Simulation summary

At the r2SCAN+U level, orthorhombic MgNiO$_{4}$Pb (Imma) shows a density of states effective mass for electrons of 0.33 m_0, an effective DOS N$_{c}$ (T = 300 K) of 4.7e+18 cm⁻³, an energy distance to the next-lowest conduction band with the same spin orientation of 1.53 eV, a hole effective mass of 2.1 m_0, an effective hole mass for density of states calculations of 6.7 m_0 and a valence-band effective DOS at 300 K of 4.3e+20 cm⁻³.

According to r2SCAN+rVV10, monoclinic KPS$_{4}$Zn (P2$_{1}$/m) has a density of states effective mass for electrons of 1.9 m_0, an effective DOS N$_{c}$ (T = 300 K) of 6.7e+19 cm⁻³, an E$_{CB2}$ − E$_{CB1}$ of 0.41 eV, a hole effective mass of 1.5 m_0, an effective hole mass for density of states calculations of 2.1 m_0 and a valence-band effective DOS at 300 K of 7.7e+19 cm⁻³.

At the r2SCAN level, monoclinic Ag$_{3}$F$_{6}$I$_{2}$Ta (C2/m) shows a density of states effective mass for electrons of 0.49 m_0, an effective DOS N$_{c}$ (T = 300 K) of 8.6e+18 cm⁻³, an E$_{CB2}$ − E$_{CB1}$ of 0.67 eV, a hole effective mass of 1.1 m_0, an effective hole mass for density of states calculations of 1.5 m_0 and a valence-band effective DOS at 300 K of 4.8e+19 cm⁻³.

At the r2SCAN+rVV10 level, triclinic C$_{4}$H$_{5}$N$_{3}$S (P$\bar{1}$) shows a density of states effective mass for electrons of 3.1 m_0, an effective DOS N$_{c}$ (T = 300 K) of 1.3e+20 cm⁻³, an E$_{CB2}$ − E$_{CB1}$ of 0.23 eV, a hole effective mass of 5.5 m_0, an effective hole mass for density of states calculations of 9.1 m_0 and a valence-band effective DOS at 300 K of 6.9e+20 cm⁻³.

At the r2SCAN+U+rVV10 level, tetragonal Cl$_{9}$CsMn$_{4}$ (I4$_{1}$/a) shows a density of states effective mass for electrons of 9.2 m_0, an effective DOS N$_{c}$ (T = 300 K) of 7e+20 cm⁻³, an energy distance to the next-lowest conduction band with the same spin orientation of 0.00 eV, a hole effective mass of 20 m_0, an effective hole mass for density of states calculations of 14 m_0 and a valence-band effective DOS at 300 K of 1.3e+21 cm⁻³.

At the r2SCAN+U level, NiGeTaO6 (P42nm) shows a density of states effective mass for electrons of 3.6 m_0, an effective DOS N$_{c}$ (T = 300 K) of 1.7e+20 cm⁻³, an energy distance to the next-lowest conduction band with the same spin orientation of 0.20 eV, a spin splitting between the conduction band edges of 2.00 eV, a hole effective mass of 2.0 m_0 and an effective hole mass for density of states calculations of 3.6 m_0.

At the r2SCAN level, hexagonal Ba$_{7}$Cl$_{2}$H$_{12}$ (P$\bar{6}$) shows a density of states effective mass for electrons of 4.3 m_0, an effective DOS N$_{c}$ (T = 300 K) of 2.2e+20 cm⁻³, an E$_{CB2}$ − E$_{CB1}$ of 0.04 eV, a hole effective mass of 3.7 m_0, an effective hole mass for density of states calculations of 6.7 m_0 and a valence-band effective DOS at 300 K of 4.4e+20 cm⁻³.

At the r2SCAN level, tetragonal AlBCu$_{2}$Se$_{4}$ (I$\bar{4}$) shows a density of states effective mass for electrons of 0.18 m_0, an effective DOS N$_{c}$ (T = 300 K) of 1.9e+18 cm⁻³, an E$_{CB2}$ − E$_{CB1}$ of 0.05 eV, a hole effective mass of 0.88 m_0, an effective hole mass for density of states calculations of 1.0 m_0 and a valence-band effective DOS at 300 K of 2.6e+19 cm⁻³.

At the r2SCAN+rVV10 level, CsRbTiTe3 (C2/m) shows a density of states effective mass for electrons of 5.9 m_0, an effective DOS N$_{c}$ (T = 300 K) of 3.6e+20 cm⁻³, an E$_{CB2}$ − E$_{CB1}$ of 0.58 eV, a hole effective mass of 1.7 m_0, an effective hole mass for density of states calculations of 1.8 m_0 and a valence-band effective DOS at 300 K of 5.8e+19 cm⁻³.

According to r2SCAN+rVV10, monoclinic Na$_{3}$Sc$_{2}$Te$_{6}$Y (C2/m) has a density of states effective mass for electrons of 1.6 m_0, an effective DOS N$_{c}$ (T = 300 K) of 5e+19 cm⁻³, an E$_{CB2}$ − E$_{CB1}$ of 0.18 eV, a hole effective mass of 0.46 m_0, an effective hole mass for density of states calculations of 0.95 m_0 and a valence-band effective DOS at 300 K of 2.3e+19 cm⁻³.

According to r2SCAN+rVV10, orthorhombic CaPb$_{2}$S$_{3}$ (Immm) has a density of states effective mass for electrons of 0.59 m_0, an effective DOS N$_{c}$ (T = 300 K) of 1.1e+19 cm⁻³, an E$_{CB2}$ − E$_{CB1}$ of 0.77 eV, a hole effective mass of 0.31 m_0, an effective hole mass for density of states calculations of 0.49 m_0 and a valence-band effective DOS at 300 K of 8.7e+18 cm⁻³.

According to r2SCAN+rVV10, trigonal Cl$_{9}$Cs$_{3}$Ge$_{2}$ (P3m1) has a density of states effective mass for electrons of 1.3 m_0, an effective DOS N$_{c}$ (T = 300 K) of 3.7e+19 cm⁻³, an E$_{CB2}$ − E$_{CB1}$ of 2.56 eV, a hole effective mass of 2.2 m_0, an effective hole mass for density of states calculations of 4.4 m_0 and a valence-band effective DOS at 300 K of 2.3e+20 cm⁻³.

At the r2SCAN+rVV10 level, orthorhombic BiCuLa$_{2}$Se$_{5}$ (Cmc2$_{1}$) shows a density of states effective mass for electrons of 0.66 m_0, an effective DOS N$_{c}$ (T = 300 K) of 1.3e+19 cm⁻³, an E$_{CB2}$ − E$_{CB1}$ of 0.20 eV, a hole effective mass of 1.0 m_0, an effective hole mass for density of states calculations of 1.6 m_0 and a valence-band effective DOS at 300 K of 5.2e+19 cm⁻³.

At the r2SCAN level, tetragonal F$_{13}$KSb$_{4}$ (I$\bar{4}$) shows a density of states effective mass for electrons of 3.1 m_0, an effective DOS N$_{c}$ (T = 300 K) of 1.4e+20 cm⁻³, an E$_{CB2}$ − E$_{CB1}$ of 0.36 eV, a hole effective mass of 6.8 m_0, an effective hole mass for density of states calculations of 7.5 m_0 and a valence-band effective DOS at 300 K of 5.2e+20 cm⁻³.

At the r2SCAN+rVV10 level, triclinic C$_{8}$H$_{10}$CuN$_{8}$O$_{6}$ (P$\bar{1}$) shows a density of states effective mass for electrons of 16 m_0, an effective DOS N$_{c}$ (T = 300 K) of 1.6e+21 cm⁻³, an energy distance to the next-lowest conduction band with the same spin orientation of 1.48 eV, a spin splitting between the conduction band edges of 1.48 eV, a hole effective mass of 39 m_0 and an effective hole mass for density of states calculations of 13 m_0.

At the r2SCAN level, monoclinic AmFr$_{5}$O$_{6}$ (C2/m) shows a density of states effective mass for electrons of 5.1 m_0, an effective DOS N$_{c}$ (T = 300 K) of 2.9e+20 cm⁻³, an energy distance to the next-lowest conduction band with the same spin orientation of 0.01 eV, a spin splitting between the conduction band edges of 0.97 eV, a hole effective mass of 9.2 m_0 and an effective hole mass for density of states calculations of 6.1 m_0.

At the r2SCAN+U level, trigonal Cu$_{2}$FeGaO$_{4}$ (P$\bar{3}$m1) shows a density of states effective mass for electrons of 5.0 m_0, an effective DOS N$_{c}$ (T = 300 K) of 2.8e+20 cm⁻³, an energy distance to the next-lowest conduction band with the same spin orientation of 0.05 eV, a hole effective mass of 4.5 m_0, an effective hole mass for density of states calculations of 14 m_0 and a valence-band effective DOS at 300 K of 1.4e+21 cm⁻³.

At the r2SCAN level, Na4MgTeO6 (C2) shows a density of states effective mass for electrons of 0.45 m_0, an effective DOS N$_{c}$ (T = 300 K) of 7.6e+18 cm⁻³, an E$_{CB2}$ − E$_{CB1}$ of 4.11 eV, a hole effective mass of 17 m_0, an effective hole mass for density of states calculations of 22 m_0 and a valence-band effective DOS at 300 K of 2.5e+21 cm⁻³.

At the r2SCAN level, sodalite (Al$_{3}$ClNa$_{4}$O$_{12}$Si$_{3}$) shows a density of states effective mass for electrons of 0.51 m_0, an effective DOS N$_{c}$ (T = 300 K) of 9e+18 cm⁻³, an E$_{CB2}$ − E$_{CB1}$ of 1.80 eV, a hole effective mass of 12 m_0, an effective hole mass for density of states calculations of 14 m_0 and a valence-band effective DOS at 300 K of 1.3e+21 cm⁻³.

According to r2SCAN+rVV10, monoclinic C$_{13}$H$_{15}$NOS$_{2}$ (P2$_{1}$) has a density of states effective mass for electrons of 18 m_0, an effective DOS N$_{c}$ (T = 300 K) of 2e+21 cm⁻³, an E$_{CB2}$ − E$_{CB1}$ of 0.00 eV, an effective hole mass for density of states calculations of 17 m_0, a valence-band effective DOS at 300 K of 1.8e+21 cm⁻³ and an E(VB) − E(VB−1) of 0.00 eV.

At the r2SCAN+rVV10 level, rhombohedral As$_{2}$Na$_{4}$Sr (R$\bar{3}$m) shows a density of states effective mass for electrons of 0.12 m_0, an effective DOS N$_{c}$ (T = 300 K) of 1.1e+18 cm⁻³, an E$_{CB2}$ − E$_{CB1}$ of 1.89 eV, a hole effective mass of 0.75 m_0, an effective hole mass for density of states calculations of 2.4 m_0 and a valence-band effective DOS at 300 K of 9.3e+19 cm⁻³.

According to r2SCAN+U+rVV10, O1-nickel dioxide has a density of states effective mass for electrons of 2.9 m_0, an effective DOS N$_{c}$ (T = 300 K) of 1.3e+20 cm⁻³, an E$_{CB2}$ − E$_{CB1}$ of 1.00 eV, a hole effective mass of 2.7 m_0, an effective hole mass for density of states calculations of 12 m_0 and a valence-band effective DOS at 300 K of 1e+21 cm⁻³.

According to r2SCAN, rhombohedral Li$_{6}$O$_{6}$RbTa (R$\bar{3}$m) has a density of states effective mass for electrons of 5.8 m_0, an effective DOS N$_{c}$ (T = 300 K) of 3.5e+20 cm⁻³, an E$_{CB2}$ − E$_{CB1}$ of 0.16 eV, a hole effective mass of 2.0 m_0, an effective hole mass for density of states calculations of 2.1 m_0 and a valence-band effective DOS at 300 K of 7.9e+19 cm⁻³.

At the r2SCAN+U+rVV10 level, CdMnIn2Cl6 (R-3) shows a density of states effective mass for electrons of 0.54 m_0, an effective DOS N$_{c}$ (T = 300 K) of 9.9e+18 cm⁻³, an energy distance to the next-lowest conduction band with the same spin orientation of 0.72 eV, a hole effective mass of 2.1 m_0, an effective hole mass for density of states calculations of 6.2 m_0 and a valence-band effective DOS at 300 K of 3.9e+20 cm⁻³.

According to r2SCAN, triclinic AlCa$_{2}$FO$_{9}$Si$_{2}$Ti (P$\bar{1}$) has a density of states effective mass for electrons of 4.3 m_0, an effective DOS N$_{c}$ (T = 300 K) of 2.2e+20 cm⁻³, an E$_{CB2}$ − E$_{CB1}$ of 0.04 eV, a hole effective mass of 9.3 m_0, an effective hole mass for density of states calculations of 11 m_0 and a valence-band effective DOS at 300 K of 9.2e+20 cm⁻³.

At the r2SCAN+rVV10 level, orthorhombic AgLaSe$_{3}$Sr (Pnma) shows a density of states effective mass for electrons of 1.5 m_0, an effective DOS N$_{c}$ (T = 300 K) of 4.8e+19 cm⁻³, an E$_{CB2}$ − E$_{CB1}$ of 0.00 eV, a hole effective mass of 1.0 m_0, an effective hole mass for density of states calculations of 1.4 m_0 and a valence-band effective DOS at 300 K of 4.3e+19 cm⁻³.

At the r2SCAN level, RaPdF4 (Cmc21) shows a density of states effective mass for electrons of 9.4 m_0, an effective DOS N$_{c}$ (T = 300 K) of 7.3e+20 cm⁻³, an energy distance to the next-lowest conduction band with the same spin orientation of 0.00 eV, a hole effective mass of 8.8 m_0, an effective hole mass for density of states calculations of 13 m_0 and a valence-band effective DOS at 300 K of 1.1e+21 cm⁻³.

At the r2SCAN+rVV10 level, Cs2S2 (Immm) shows a density of states effective mass for electrons of 1.1 m_0, an effective DOS N$_{c}$ (T = 300 K) of 2.8e+19 cm⁻³, an E$_{CB2}$ − E$_{CB1}$ of 1.14 eV, a hole effective mass of 1.7 m_0, an effective hole mass for density of states calculations of 1.6 m_0 and a valence-band effective DOS at 300 K of 5.3e+19 cm⁻³.

At the r2SCAN+rVV10 level, monoclinic AuMgSe$_{2}$Tl (P2/c) shows a density of states effective mass for electrons of 0.63 m_0, an effective DOS N$_{c}$ (T = 300 K) of 1.2e+19 cm⁻³, an E$_{CB2}$ − E$_{CB1}$ of 0.23 eV, a hole effective mass of 0.72 m_0, an effective hole mass for density of states calculations of 1.2 m_0 and a valence-band effective DOS at 300 K of 3.2e+19 cm⁻³.

At the r2SCAN level, monoclinic EuGe$_{2}$O$_{7}$Y (C2) shows a density of states effective mass for electrons of 9.7 m_0, an effective DOS N$_{c}$ (T = 300 K) of 7.6e+20 cm⁻³, an energy distance to the next-lowest conduction band with the same spin orientation of 3.75 eV, a spin splitting between the conduction band edges of 3.69 eV, a hole effective mass of 7.3 m_0 and an effective hole mass for density of states calculations of 6.7 m_0.

At the r2SCAN+rVV10 level, C12H14N2O6S (C2/c) shows a density of states effective mass for electrons of 4.3 m_0, an effective DOS N$_{c}$ (T = 300 K) of 2.2e+20 cm⁻³, an E$_{CB2}$ − E$_{CB1}$ of 0.00 eV, a hole effective mass of 7.2 m_0, an effective hole mass for density of states calculations of 11 m_0 and a valence-band effective DOS at 300 K of 8.5e+20 cm⁻³.

At the r2SCAN level, orthorhombic F$_{8}$PbPuTl$_{2}$ (Pmmm) shows a density of states effective mass for electrons of 30 m_0, an effective DOS N$_{c}$ (T = 300 K) of 4.1e+21 cm⁻³, an energy distance to the next-lowest conduction band with the same spin orientation of 0.00 eV, a hole effective mass of 6.4 m_0, an effective hole mass for density of states calculations of 5.8 m_0 and a valence-band effective DOS at 300 K of 3.5e+20 cm⁻³.